Calculated properties

1. Ge5Si3 (Pm, monoclinic), V_Si⁰ center (site 2 of 3), 32-atom cell, Ge-rich: TM (remark: doubtful: it includes the strain energy of another functional's geometry) formation energy 2.80 eV
2. Ni2Co (Immm, orthorhombic): DFT-HSE06 net magnetic moment 1.14 μB per atom
3. RuNb2 (10-10) surface (P-3m1, trigonal), 15.6 Å film: DFT-HSE06 density of states within about 0.2 eV of the Fermi level 0.472 states/eV per atom
4. Cd3SeTe2 (Cc, monoclinic), As_Se center, 1 in 6: DFT-HSE06 substitution energy 2.31 eV
5. CrLi2O2F (P-3m1, trigonal), O_i⁰ center, 24-atom cell: DFT-HSE06 (remark: not the ground state) calculated widest gap near the Fermi level 4.210 eV, calculated gap between filled and empty levels 4.210 eV, net spin moment of the cell 12 μB, largest spin moment on one atom 2.601 μB
6. Al2Rh3Mo (P4/mmm, tetragonal), Cu_Rh center (13-fold site), 1 in 12: DFT-r2SCAN substitution energy 1.52 eV
7. Ti3Hf5C8 (P1, triclinic), V_C⁰ center (site 7 of 8), 48-atom cell: DFT-r2SCAN density of states within about 0.4 eV of the Fermi level 0.170 states/eV per atom
8. MoZr2Si2 (P4/mbm, tetragonal): MS-PBEl density of states within about 0.4 eV of the Fermi level 0.383 states/eV per atom
9. K2ICl (P4/mmm): PBE0 calculated band gap 6.09 eV
10. TiNi2Cu (P4/mmm), Pt substituting for Ni, 6.25% Pt: DFT-r2SCAN density of states within about 0.4 eV of the Fermi level 0.467 states/eV per atom
11. Cs2Sb2Al2O7 (10-11) surface (P-3m1, trigonal), 8.7 Å film: rSCAN calculated smallest direct gap 2.321 eV
12. Mn3Ta (P3m1, trigonal), Pb_Ta center (next to 13 Mn and 3 Ta), 1 in 9: DFT-PBEsol (remark: not the ground state; doubtful) density of states within about 0.4 eV of the Fermi level 1.278 states/eV per atom, spin polarisation near the Fermi level -7.56 %, net spin moment of the cell 4.078 μB, largest spin moment on one atom 2.708 μB